Calculated properties

According to vdW-DF2, HNCO on clean Cu(111) (1.14 intact molecules per nm²) has a shortest C-Cu bond length between adsorbate and surface of 2.03 Å.